First-principles data

1. gaseous CoCl(CO)3⁺, quartet, cation of: tricarbonylchlorocobalt: ωB97X-D3(BJ) (remark: a ground state's spin is unsure) Co-Cl distance 2.092 Å, Co-C distance (center to ligand) 2.087 Å, C-Co-C angle 110 degrees, C-Co-Cl angle 109 degrees
2. gaseous CoCl2(SMe2), name: dichloro(dimethyl sulfide)cobalt: ωB97X-D3(BJ) Co-Cl distance (center to ligand) 2.161 Å, Co-S distance 2.374 Å, Cl-Co-Cl angle 152 degrees, smallest Cl-Co-S angle 102 degrees, largest Cl-Co-S angle 106 degrees
3. gas-phase protolysis CoCp(CO)2 + HCl → CoCl(CO)2 + CpH: ωB97X-D3(BJ) Co-Cl distance (new bond in the first product) 2.14 Å, Co-Cl Mayer bond order (new bond in the first product) 0.91, Hirshfeld charge on the Co in the first product 0.17 e, H-C distance (new bond in the second product) 1.11 Å, H-C Mayer bond order (new bond in the second product) 0.92
4. product complex of the gas-phase protolysis Co(tmeda)Cl2 + HI → Co(tmeda)ClI + HCl, quartet; tmeda: tetramethylethylenediamine: ωB97X-D3(BJ) Co-Cl distance (bond that the reaction breaks) 4.64 Å, Co-Cl Mayer bond order (bond that the reaction breaks) 0.00, H-I distance (bond that the reaction breaks) 2.48 Å, H-I Mayer bond order (bond that the reaction breaks) 0.14, Co-I distance (bond that the reaction forms) 2.55 Å, Co-I Mayer bond order (bond that the reaction forms) 0.83
5. the gas-phase ligand exchange Co(tmeda)Cl2 + BH3 → CoH(tmeda)Cl + BH2Cl, tmeda: tetramethylethylenediamine: ωB97X-D3(BJ) Co-Cl distance (reacting bond in the first reactant) 2.21 Å, Co-Cl Mayer bond order (reacting bond in the first reactant) 0.85, Hirshfeld charge on the Co in the first reactant 0.26 e, B-H distance (reacting bond in the second reactant) 1.20 Å, B-H Mayer bond order (reacting bond in the second reactant) 0.98, Hirshfeld charge on the B in the second reactant 0.18 e
6. gaseous CoCl2(NH2), name: amidodichlorocobalt: ωB97X-D3(BJ) Co-Cl distance (center to ligand) 2.112 Å, Co-N distance 1.814 Å, Cl-Co-Cl angle 126 degrees, Cl-Co-N angle 117 degrees
7. gaseous CoCl2(py)⁻, triplet, anion of: dichloro(pyridine)cobalt: ωB97X-D3(BJ) Co-Cl distance (center to ligand) 2.272 Å, Co-N distance 2.104 Å, Cl-Co-Cl angle 157 degrees, Cl-Co-N angle 101 degrees
8. gaseous CoCl2(NCMe), NCMe: acetonitrile: PBE0-D3(BJ) Co-Cl distance (centre to ligand) 2.147 Å, Co-N distance (centre to ligand) 2.008 Å, intrinsic atomic orbital charge on the central Co 1.21 e, Bader charge on the central Co 1.21 e
9. gaseous CoCl2(OH2)⁺, quintet, cation of: aquadichlorocobalt: ωB97X-D3(BJ) Co-Cl distance (center to ligand) 2.036 Å, Co-O distance 1.977 Å, Cl-Co-Cl angle 129 degrees, smallest Cl-Co-O angle 115 degrees, largest Cl-Co-O angle 116 degrees
10. gas-phase formation of CoCl(CO)3 and CH3CHCH2 from Co(CH2CHCH2)(CO)3 and HCl by protonolysis: ωB97X-D3(BJ) Co-Cl distance (new bond in the first product) 2.15 Å, Co-Cl Mayer bond order (new bond in the first product) 0.94, Hirshfeld charge on the Co in the first product 0.06 e, H-C distance (new bond in the second product) 1.10 Å, H-C Mayer bond order (new bond in the second product) 0.96
11. entrance-channel complex of the gas-phase CoCl2 + N2H4 → Co(NH2NH)Cl + HCl protolysis, quartet electronic state: ωB97X-D3(BJ) Co-Cl distance (bond that the reaction breaks) 2.17 Å, Co-Cl Mayer bond order (bond that the reaction breaks) 0.93, H-N distance (bond that the reaction breaks) 1.02 Å, H-N Mayer bond order (bond that the reaction breaks) 0.97, Co-N distance (bond that the reaction forms) 2.09 Å, Co-N Mayer bond order (bond that the reaction forms) 0.45
12. abstraction saddle point of the gas-phase reaction CoCl2 + CH3 → CoCl + CH3Cl, along the triplet reaction path: ωB97X-D3(BJ) Co-Cl distance (breaking bond) 2.22 Å, Co-Cl Mayer bond order (breaking bond) 0.66, C-Cl distance (forming bond) 2.07 Å, C-Cl Mayer bond order (forming bond) 0.55
13. the gas-phase ligand exchange Co(CH2CHCH2)(CO)3 + AlCl3 → CoCl(CO)3 + Al(CH2CHCH2)Cl2: ωB97X-D3(BJ) Co-Cl distance (new bond in the first product) 2.15 Å, Co-Cl Mayer bond order (new bond in the first product) 0.94, Hirshfeld charge on the Co in the first product 0.06 e, Al-C distance (new bond in the second product) 1.94 Å, Al-C Mayer bond order (new bond in the second product) 1.52, Hirshfeld charge on the Al in the second product 0.48 e
14. gaseous CoCl2(AsH3), name: (arsine)dichlorocobalt: ωB97X-D3(BJ) Co-Cl distance (center to ligand) 2.145 Å, Co-As distance 2.495 Å, smallest As-Co-Cl angle 99 degrees, largest As-Co-Cl angle 105 degrees, Cl-Co-Cl angle 156 degrees
15. gaseous CoCl2(C2H4)⁻, triplet, anion of: dichloro(ethylene)cobalt: ωB97X-D3(BJ) Co-Cl distance (center to ligand) 2.268 Å, Co-C distance (center to ligand) 2.025 Å, C2H4-Co-Cl angle 119 degrees, Cl-Co-Cl angle 122 degrees
16. gas-phase reaction Co(tmeda)Cl2 + Si2H6 → CoH(tmeda)Cl + SiH3SiH2Cl, tmeda: tetramethylethylenediamine: ωB97X-D3(BJ) Co-Cl distance (reacting bond in the first reactant) 2.21 Å, Co-Cl Mayer bond order (reacting bond in the first reactant) 0.85, Hirshfeld charge on the Co in the first reactant 0.26 e, Si-H distance (reacting bond in the second reactant) 1.49 Å, Si-H Mayer bond order (reacting bond in the second reactant) 0.95, Hirshfeld charge on the Si at the reaction site in the second reactant 0.2 e